Computed values

formula; symmetry; case; functional; result
KLaTa2O6; Fm-3m, no. 225; strontium-for-potassium substitution (Sr_K), 1-in-4 replacement; DFT-r2SCAN; substitution energy -0.41 eV
Ba2MgAl7; P-4m2, no. 115; -; DFT-PBEsol; electronic DOS in a window of about ±0.4 eV centered on the Fermi energy 0.307 states/eV per atom